Computed values

Q: What does r²SCAN0 give for Ca5Hg6O11 (Cmcm, no. 63)?
A: The electronic permittivity is 3.01, the lowest optical vibration at Γ is -26 cm⁻¹ and the highest vibration at Γ, with the longitudinal shift is 777 cm⁻¹.

Q: What does HSEsol give for ScAs (P6_3/mmc, no. 194)?
A: The formation energy is -1.36 eV/atom.
As measured, ScAs (Fm-3m) has a formation enthalpy of -268 kJ/mol (298 K).